Simulation summary

## Ta₄VW (space group #47)
LAK results
calculated electronic band gap: 0.00 eV